monoclinic CaAg3Ga3 (No. 11) was studied in SevenNet-l3i5 (machine-learned potential) (remark: without LO-TO splitting), where its highest phonon wavenumber at q = 0 (without LO–TO splitting) equals 189 cm⁻¹.
A (1 0 0)-oriented surface of tetragonal V8Ir (No. 139) (13.3 Å thick) was studied in r2SCAN, where its computed band gap equals 0.00 eV.
Within r²SCAN+SOC, a neutral Si vacancy defect in tetragonal LaAu2GaSi (No. 129) (periodic cell with 40 atoms) is found to have a DOS within ~0.4 eV of EF of 0.391 states/eV per atom.
Within RPA@r²SCAN, V2MnMo (P4/mmm) is found to have an energy relative to the composition-weighted average of VMo and VMn in their Pm-3m forms of 32.53 meV per atom.
Ni substituting for Au in Ti2VAu (P4/mmm) (1 in 8) was studied in HISS, where its DOS within ~0.4 eV of EF equals 0.732 states/eV per atom.
Within LDA, a neutral Co vacancy defect in orthorhombic ZrCoZn4 (No. 51) (periodic cell with 24 atoms) is found to have a DOS within ~0.4 eV of EF of 0.556 states/eV per atom.
Within PET-MAD-S 1.6 (machine-learned potential), cubic Ta5W3 (No. 229) is found to have a heat of formation of -0.06 eV/atom.
The (11-20) surface of Fe7Co (P-6m2) (6.1 Å film) was studied in PBEsol (remark: doubtful), where its surface energy per unit area equals 3.38 J/m².
Within r2SCAN, the (100) surface of In2Ga3PAs4 (Imm2) (8.2 Å film) is found to have an electron affinity (EA) of 3.90 eV.
Within MACE-MPA-0+D3(BJ) (machine-learned potential), triclinic MgZn3Ge2Si2O12 (No. 1) is found to have a bulk elastic modulus of 67 GPa.
Pb on the Ge site in cubic nickel germanate (Ni2GeO4) (No. 227) (1 out of 4) was studied in r2SCAN, where its a-axis length equals 8.343 angstrom, its ⟨dNN⟩ (dopant site, 4-fold coordination) equals 2.075 angstrom and its relative change in volume per atom equals 4.472 %.
Within PBEsol, a (10-10)-oriented surface of hexagonal Hf2As (No. 189) (18.7 Å thick) is found to have an electron work function of 4.00 eV.